Computed values

| crystal | case | theory | remark | barrier to domain-wall motion in the defect-free reference, same wall area [eV] |
|---|---|---|---|---|
| substitutional Al_Hf defect at the (010) 180° domain wall of Pca2_1 HfO2 | with the tetragonal pattern reversed and the polar layers in register, which is locally Pbca, at -2% biaxial strain across the polar axis, charge -1, defect at (0, 0, 0) of the non-polar parent's cell, one defect per 52 Å² of wall, wall moving with oxygen crossing the cation plane | HSE06 on r²SCAN+rVV10 geometries | not checked against measurements | 0.831 |